First-principles data

GdScO3(110) (Pnma)/GeO2(10-10) (P3_121) heterojunction by r2SCAN+rVV10 with HSE06 band edges (remark: 4f levels left out) => ΔEv (GdScO3 relative to GeO2) 1.85 eV, ΔEc (GdScO3 relative to GeO2) 2.70 eV
(10-12) YAl2Si2 surface in P-3m1 by r²SCAN => surface energy per unit area 0.9 J/m^2
R-3m Cs2O(0001) on P42/mnm SnO2(101) by r2SCAN+rVV10 => ideal work of separation 0.773 J/m^2, d_min (film–substrate) 2.93 angstrom, interface dipole barrier -3.74 eV
Mg(0001) (P6_3/mmc) on top of NaInS2(10-14) (R-3m) by r2SCAN+rVV10 (remark: this method failed a lab check: work of separation) => ideal work of separation 0.777 J/m^2
P-31c Ti3O(0001) on Im-3m W(111) by r2SCAN+rVV10 => ideal work of separation 4.85 J/m^2, d_min (film–substrate) 2.38 angstrom, ΔΦ (Ti3O relative to W) 0.391 eV
BaO(100) (Fm-3m) on top of ZnS(100) (F-43m) by r2SCAN+rVV10 => ideal work of separation 1.17 J/m^2, d_min (film–substrate) 1.94 angstrom, interface dipole barrier -2.76 eV
Ca4Sb2O(001) (I4/mmm) on top of BaAu2P4(001) (Fddd) by r2SCAN+rVV10 => d_min (film–substrate) 2.53 angstrom
YB4(100) (P4/mbm)/Ag2O3(110) (Fdd2) contact by r2SCAN+rVV10 with HSE06 band edges (remark: this method failed a lab check: a barrier's change between two metals on one substrate) => electron injection barrier 0.156 eV, hole injection barrier 1.55 eV
Ga3Pt on amorphous SiO2 by r²SCAN (remark: a learned potential made the glass) => effective gate work function φm,eff 4.33 eV, electrode work function (WF) after interface cleavage 4.26 eV, work of separation W_sep without relaxation 0.222 J/m^2
Pm-3m TlBr(110) on I-42d CuInS2(110) by r2SCAN+rVV10 => ideal work of separation 0.563 J/m^2, d_min (film–substrate) 2.71 angstrom, interface dipole barrier -0.834 eV
WSe2 on GaSe by HSE06 with r2SCAN's spin-orbit shift => computed band gap of GaSe 2.98 eV, computed band gap of WSe2 1.72 eV
BaF2(111) (Fm-3m) on top of La3TaO7(110) (Cmcm), coincidence cell 2 by r2SCAN+rVV10 => ideal work of separation 0.642 J/m^2, d_min (film–substrate) 2.44 angstrom, interface dipole barrier -0.541 eV
CrB-type ScGa by r²SCAN => energy released on reaction with solid magnesium 0.12 eV per Mg atom, first-stage gravimetric Mg uptake capacity 10.6 %
amorphous Ca0.5Zr0.5O1.09N0.27 on 4H-SiC by r2SCAN with hybrid band edges (remark: a learned potential made the glass; this method failed a lab check: barrier for electrons) => CBO (Ca0.5Zr0.5O1.09N0.27 relative to 4H-SiC) 0.00500 eV
Ag(110) (Fm-3m) on top of SrCN2(01-12) (R-3m) by r2SCAN+rVV10 (remark: this method failed a lab check: work of separation) => ideal work of separation 0.803 J/m^2
SiO2(110) (I-42d)/NaYS2(10-14) (R-3m) heterojunction, coincidence cell 2 by r2SCAN+rVV10 with HSE06 band edges => ΔEv (SiO2 relative to NaYS2) -2.95 eV, ΔEc (SiO2 relative to NaYS2) 1.70 eV
Mg(10-11) (P6_3/mmc) on top of Nb2C(011) (Pnma) by r2SCAN+rVV10 => ideal work of separation 2.50 J/m^2, d_min (film–substrate) 2.21 angstrom, ΔΦ (Mg relative to Nb2C) -0.0412 eV
Nb2V in I4/mmm by r²SCAN => atomic volume 17 Å³/atom
Sr2Nb5O9(001) (P4/mmm) on top of Ta2Ni(110) (I4/mcm) by r2SCAN+rVV10 => ideal work of separation 2.98 J/m^2, d_min (film–substrate) 2.11 angstrom, ΔΦ (Sr2Nb5O9 relative to Ta2Ni) -0.875 eV
VTc(100) (Pm-3m) on top of TaN(100) (Fm-3m) by r2SCAN+rVV10 => ideal work of separation 5.68 J/m^2, d_min (film–substrate) 1.96 angstrom, ΔΦ (VTc relative to TaN) 0.874 eV
Ge(110) covered by NiGe by r2SCAN with HSE06 band edges => electron injection barrier 0.566 eV, hole injection barrier 0.0869 eV; vs experiment: NiGe on Ge: Schottky barrier for electrons 0.56 eV (n-type Ge, low-temperature diode measurements, Arrhenius thermionic emission), Schottky barrier for holes 0.1 eV (film, 298 K, no sulfur segregation, approximate, I-V thermionic emission)
Hf(0001) (P6_3/mmc) on top of CdSe(10-10) (P6_3mc) by r2SCAN+rVV10 (remark: this method failed a lab check: work of separation) => ideal work of separation 2.07 J/m^2
KYS2(10-14) (R-3m) on top of CuInSe2(110) (I-42d) by r2SCAN+rVV10 => ideal work of separation 0.557 J/m^2, d_min (film–substrate) 2.30 angstrom, interface dipole barrier -1.43 eV
Cs(100) (Im-3m) on top of SrS(100) (Fm-3m) by r2SCAN+rVV10 => d_min (film–substrate) 3.56 angstrom, interface dipole barrier 0.171 eV
ZrO2(001) (P4_2/nmc)/Ga2O3(01-12) (R-3c) heterojunction by r2SCAN+rVV10 with HSE06 band edges => ΔEv (ZrO2 relative to Ga2O3) -0.509 eV, ΔEc (ZrO2 relative to Ga2O3) 0.549 eV; vs experiment: the interface of ZrO2 with Ga2O3: valence band offset 0.3 eV (ZrO2's edge is the higher, single crystal, ZrO2 by ALD, XPS Kraut method); the interface of ZrO2 with Ga2O3 (β): conduction band offset 1.2 eV (in size, (-201) face, ZrO2 by ALD)
Hf3Te2(001) (I4/mmm) on top of Cu(100) (Fm-3m), coincidence cell 3 by r2SCAN+rVV10 => ideal work of separation 0.970 J/m^2, d_min (film–substrate) 2.57 angstrom, ΔΦ (Hf3Te2 relative to Cu) -0.408 eV
Co2B(211) (I4/mcm)/KLaO2(10-14) (R-3m) contact by r2SCAN+rVV10 with HSE06 band edges (remark: this method failed a lab check: a barrier's change between two metals on one substrate) => electron injection barrier 1.85 eV, hole injection barrier 3.28 eV
W(110) (Im-3m)/ZnAl2O4(110) (Fd-3m) contact by r2SCAN+rVV10 with HSE06 band edges (remark: this method failed a lab check: a barrier's change between two metals on one substrate) => electron injection barrier 2.24 eV, hole injection barrier 3.80 eV
BAs(110) (F-43m) on top of Al2O3(01-12) (R-3c) by r2SCAN+rVV10 => ideal work of separation 1.12 J/m^2, d_min (film–substrate) 1.50 angstrom, interface dipole barrier 1.91 eV
Nb2Se(100) (C2/m)/LaInO3(001) (Pnma) contact, coincidence cell 2 by r2SCAN+rVV10 with HSE06 band edges (remark: this method failed a lab check: a barrier's change between two metals on one substrate) => electron injection barrier 1.08 eV, hole injection barrier 3.27 eV
Fe2B(101) (I4/mcm) on top of AlGaAs2(100) (P-4m2) [zincblende (110)] by r2SCAN+rVV10 => d_min (film–substrate) 2.13 angstrom, interface dipole barrier -0.236 eV
Ta2AlC(0001) (P6_3/mmc) on top of BaTiO3(11-20) (R3m) by r2SCAN+rVV10 => d_min (film–substrate) 1.98 angstrom, interface dipole barrier 1.46 eV